Computed values

compound  space group  functional  m_e* in the ab plane [m0]
Cs3Y3PuS8  R-3m  r²SCAN+rVV10  7.1